Calculated properties

CaTlSCl (R3m, rhombohedral) by LDA => frequency of the lowest Γ-point optical mode (negative values denote imaginary frequencies) 72.07 cm⁻¹
In4AlPAs4 (Imm2, orthorhombic) by PBEsol => frequency of the lowest Γ-point optical mode (negative values denote imaginary frequencies) 43.78 cm⁻¹
MgAg2Al2 (C2/m) by HSE06 => frequency of the lowest Γ-point optical mode (negative values denote imaginary frequencies) 67.04 cm⁻¹
YIrAl4Si2 (P4/mmm) by PET-OMAD-S (machine-learned potential) => frequency of the lowest Γ-point optical mode (negative values denote imaginary frequencies) 59.81 cm⁻¹
AlB2-type VB2, +3% uniaxial strain parallel to [0001] by HSE06 => frequency of the lowest Γ-point optical mode (negative values denote imaginary frequencies) 470.7 cm⁻¹
Ba4Zn2SbAsBi2 (Cm, monoclinic) by PBEsol => frequency of the lowest Γ-point optical mode (negative values denote imaginary frequencies) 36.36 cm⁻¹
GeNb3C3Sn (Amm2, orthorhombic) by r2SCAN => frequency of the lowest Γ-point optical mode (negative values denote imaginary frequencies) 76.34 cm⁻¹
InTe (Fm-3m, cubic), -2% uniaxial strain parallel to [111] by PBEsol => frequency of the lowest Γ-point optical mode (negative values denote imaginary frequencies) 90.41 cm⁻¹
HfZrSnSe6 (P312, trigonal), -0.5% isotropic strain within the (0001) plane by PET-OMat-S+D3(BJ) (machine-learned potential) => frequency of the lowest Γ-point optical mode (negative values denote imaginary frequencies) 41.40 cm⁻¹
Al4TiSnO10 (Amm2, orthorhombic) by PBEsol => frequency of the lowest Γ-point optical mode (negative values denote imaginary frequencies) 141.8 cm⁻¹, average electronic part of the relative permittivity 3.833, long-wavelength index of refraction (isotropic average) 1.958
orthorhombic PtSi (Pnma), +3% biaxial strain in the (100) plane by SevenNet-l3i5 (machine-learned potential) => frequency of the lowest Γ-point optical mode (negative values denote imaginary frequencies) -48.38 cm⁻¹
LiGaS2 (I-42d, tetragonal) by BEEF-vdW => frequency of the lowest Γ-point optical mode (negative values denote imaginary frequencies) 67.39 cm⁻¹